- NbRu2Al6 (Fmmm): PET-OMat-S (machine-learned potential) lowest optical phonon at the zone centre (negative if imaginary) 25.15 cm⁻¹